Calculated properties

Nb2Mo2S7Se in Pm, Br substituting for S (site 2 of 7), 1 in 14 / r2SCAN+rVV10+SOC / N(E) within ~0.4 eV of E_F 0.409 states/eV per atom
In2AlPSb2 in I-4m2 / PET-OMat-S (machine-learned potential) / K_0 48 GPa
stibnite Sb2S3 in Pnma, Br substituting for S (3-fold site), 1 in 24 / rev-vdW-DF2 / calculated max. energy gap near E_F 0.879 eV / calculated HOMO-LUMO gap 0.000 eV [experimental value: undoped Sb2S3 (orthorhombic, Pnma): band gap 1.7 eV (300 K)]
Ba2HgO2Br2 in C2/m, #12, substitutional S impurity at the Br site, 1 out of 8 / r2SCAN+rVV10 / net spin magnetisation per cell 1 μB / highest spin magnetic moment among all atomic sites 0.728 μB